cubic BeIn₂S₄ (Fd3̄m) | PBE | theoretical minimum vertical gap between the valence and conduction bands: 1.32 eV
cubic TlYbF₃ (Pm3̄m) | HSE06 | V/N: 19.2 Å³ per atom
Sr2HfGeO6 (P63/mmc) | r²SCAN+rVV10 | net magnetic moment μ: 0.00 μ_B/atom
orthorhombic Li₂CuAsO₄ (Pmn2₁) | PBEsol | density: 4.13 g cm⁻³